Calculated properties

Crystal	Symmetry	Case	Method	Remark	Result	measured
MoTiSiGe3	C2	-	rev-vdW-DF2	-	DOS near E$_{F}$ (about ±0.2 eV) 0.440 states/eV per atom	-
trigonal BaSrCd$_{2}$Zn$_{2}$	#164	lattice parameters set to BaSrAg$_{2}$Zn$_{2}$ values	WC	doubtful	DOS near E$_{F}$ (about ±0.2 eV) 0.761 states/eV per atom	-
ZrTiSe3Te	P3m1	-	mBEEF	-	DOS near E$_{F}$ (about ±0.2 eV) 0.211 states/eV per atom	-
monoclinic TaNb$_{2}$CN$_{2}$	#8	-	PBEsol	-	DOS near E$_{F}$ (about ±0.2 eV) 0.448 states/eV per atom; VRH shear modulus G 205.6 GPa; VRH Young's modulus 510.0 GPa; Drude plasma energy ħω_p averaged over directions 3.819 eV; product of resistivity and electron mean free path, averaged over directions 13.14 10⁻¹⁶ Ω m²; polycrystalline Poisson's ratio ν (Hill average) 0.240	-
orthorhombic AuCu$_{2}$Ag	#47	-	HSE12s+SOC	doubtful: the k-mesh, or the interpolation on it, may be too coarse	DOS near E$_{F}$ (about ±0.2 eV) 0.241 states/eV per atom; Fermi-surface average of v$_{F}$ 11.29 10⁵ m/s	-
orthorhombic Y$_{2}$Si$_{3}$	#44	-	r2SCAN	-	DOS near E$_{F}$ (about ±0.2 eV) 0.292 states/eV per atom; Drude plasma energy ħω_p averaged over directions 2.491 eV; product of resistivity and electron mean free path, averaged over directions 36.74 10⁻¹⁶ Ω m²	-
orthorhombic Si$_{4}$GeSn$_{3}$	#25	biaxially strained by +0.8% in the (010) plane	PBEsol	-	DOS near E$_{F}$ (about ±0.2 eV) 0.056 states/eV per atom; ΔE vs. the undeformed cell 1.385 meV/atom; mean in-plane stress (negative in compression) 1.081 GPa	-
orthorhombic La$_{2}$Ir$_{2}$Ag	#71	-	r2SCAN	-	DOS near E$_{F}$ (about ±0.2 eV) 0.642 states/eV per atom; Drude plasma energy ħω_p averaged over directions 3.722 eV; product of resistivity and electron mean free path, averaged over directions 17.81 10⁻¹⁶ Ω m²	-
orthorhombic Mo$_{3}$Cu	#71	lattice parameters set to Mo$_{3}$Ag values	optB88-vdW	-	DOS near E$_{F}$ (about ±0.2 eV) 0.873 states/eV per atom; Fermi-surface average of v$_{F}$ 3.832 10⁵ m/s	-
cubic Hf$_{3}$TaO	#221	-	WC	-	DOS near E$_{F}$ (about ±0.2 eV) 0.529 states/eV per atom	-
MgFeNi2C	P4/mmm	-1% uniaxial strain along [100]	MS-PBEl	-	DOS near E$_{F}$ (about ±0.2 eV) 0.631 states/eV per atom; near-E$_{F}$ spin polarization 42.22 %; maximum atom-resolved spin moment 1.814 μB	-
ZrPd2	I4/mmm	on the lattice of TiPd2	r²SCAN+D3(BJ)-ATM	-	DOS near E$_{F}$ (about ±0.2 eV) 0.541 states/eV per atom	-
tetragonal ScRhNi$_{2}$	#123	-	MS-B86bl	-	DOS near E$_{F}$ (about ±0.2 eV) 0.749 states/eV per atom; Fermi-surface average of v$_{F}$ 3.488 10⁵ m/s; near-E$_{F}$ spin polarization -21.96 %; maximum atom-resolved spin moment 0.483 μB	-
cubic Fe	#225	-	LDA	doubtful	DOS near E$_{F}$ (about ±0.2 eV) 1.569 states/eV per atom; Fermi-surface average of v$_{F}$ 3.885 10⁵ m/s; VRH shear modulus G 198.8 GPa; VRH Young's modulus 500.0 GPa; stiffness matrix element C11 505.2 GPa; stiffness matrix element C12 263.3 GPa	Fe (Im-3m): shear modulus = 81 GPa (298 K); Fe (α, Im-3m): Young's modulus = 200 GPa
ZrP2	P6/mmm	on the lattice of ZrGa2	HISS	-	DOS near E$_{F}$ (about ±0.2 eV) 0.425 states/eV per atom; Fermi-surface average of v$_{F}$ 9.310 10⁵ m/s	-
TiNbSi2	C2/m	-	optB86b-vdW	-	DOS near E$_{F}$ (about ±0.2 eV) 0.555 states/eV per atom; Fermi-surface average of v$_{F}$ 4.715 10⁵ m/s	-
tetragonal CaCdGe	#129	lattice parameters set to CaMgGe values	LDA	-	DOS near E$_{F}$ (about ±0.2 eV) 0.225 states/eV per atom	-
cubic Ni$_{3}$SnN	#221	biaxially strained by -1.5% in the (111) plane	LDA	-	DOS near E$_{F}$ (about ±0.2 eV) 0.746 states/eV per atom	-
rhombohedral Ti$_{6}$GaO	#148	-	PBEsol	-	DOS near E$_{F}$ (about ±0.2 eV) 0.931 states/eV per atom; VRH shear modulus G 64.49 GPa; VRH Young's modulus 167.7 GPa; stiffness matrix element C11 230.8 GPa; stiffness matrix element C12 90.47 GPa; stiffness matrix element C13 89.87 GPa	-
InCu2Sn4	R-3m	on the lattice of AgCu2Sn4	rVV10	-	DOS near E$_{F}$ (about ±0.2 eV) 0.354 states/eV per atom	-
tetragonal Ta$_{5}$Fe	#123	biaxially strained by +2.4% in the (100) plane	HSEsol	-	DOS near E$_{F}$ (about ±0.2 eV) 0.761 states/eV per atom; near-E$_{F}$ spin polarization 14.87 %; maximum atom-resolved spin moment 2.444 μB; ΔE vs. the undeformed cell 15.53 meV/atom; mean in-plane stress (negative in compression) 5.459 GPa	-
tetragonal LaCuAlSi$_{2}$	#107	-	r²SCAN+D3(BJ)-ATM	-	DOS near E$_{F}$ (about ±0.2 eV) 0.219 states/eV per atom	-
cubic NbIr$_{7}$	#225	-	r2SCAN	-	DOS near E$_{F}$ (about ±0.2 eV) 0.765 states/eV per atom	-
trigonal TiAuZn	#164	lattice parameters set to TiRhZn values	PBEsol	-	DOS near E$_{F}$ (about ±0.2 eV) 0.519 states/eV per atom; Drude plasma energy ħω_p averaged over directions 4.191 eV; Drude plasma frequency for light polarized in the basal plane 3.203 eV; Drude plasma frequency for light polarized along c 5.672 eV; product of resistivity and electron mean free path, averaged over directions 12.99 10⁻¹⁶ Ω m²; ρλ perpendicular to the c-axis 19.60 10⁻¹⁶ Ω m²	-